Simulation summary

We ran r2SCAN+D4 on a (100) slab of MgAgCu2 intermetallic [I-4m2, No. 119] (9.6 Å film) and found that its surface energy is 1.42 J/m².
When Co substituting for Ag (next to 4 Ag, 5 Al and 4 Cu) in Ag3CuAl3 intermetallic [I4mm, No. 107] (1 in 15) is calculated with r2SCAN+rVV10, the substitution energy is -0.16 eV.
We ran r²SCAN on Fe2ZnAl intermetallic [I-4m2, No. 119] and found that its density of states within about 0.2 eV of the Fermi level is 0.532 states/eV per atom, its mean Fermi velocity is 4.483 10⁵ m/s, its spin polarisation near the Fermi level is -50.07 % and its largest spin moment on one atom is 2.681 μB.
When the ordered Mg0.4Cd0.6S (11-20) surface [R-3m, No. 166] (5.6 Å film) is calculated with HISS, the ionization potential is 5.36 eV.
When a (101) slab of niobium silicide Nb2Si [I4/mcm, No. 140] (7.8 Å film) is calculated with HSE12s, the work function is 3.88 eV.
We ran r²SCAN on a (001) slab of Ru2CoAl2 intermetallic [I4/mmm, No. 139] (7.0 Å film) and found that its density of states within about 0.2 eV of the Fermi level is 0.326 states/eV per atom, its spin polarisation near the Fermi level is -9.91 %, its largest spin moment on one atom is 2.228 μB and its orbital moment of the most magnetic element is 0.072 μB.
When Ba3Pt7Ga2 intermetallic [C2/m, No. 12] is calculated with PBEsol (remark: doubtful: it relaxed to a cell whose proportions differ from the given one's by over 8%), the bulk modulus is 122 GPa.
We ran r²SCAN on MgTaNi2 intermetallic [P4/mmm, No. 123] and found that its lattice constant a is 3.079 Å and its lattice constant c is 6.244 Å.
We ran BLYP on a (10-10) slab of CoPdSn2 intermetallic [P-3m1, No. 164] (13.6 Å film) and found that its work function is 3.90 eV.
We ran r²SCAN on TiTaMoRu [F-43m] and found that its density of states within about 0.4 eV of the Fermi level is 0.657 states/eV per atom.
When a neutral As-on-In antisite (next to 2 As and 2 Sb) in In2Al5AsSb6 [Imm2, No. 44] (28-atom cell, from the pure elements) is calculated with r²SCAN, the formation energy is 1.78 eV.
We ran PBEsol on a (0001) slab of Pt2NiCu9 intermetallic [P-3m1, No. 164] (6.3 Å film) and found that its surface energy is 1.66 J/m².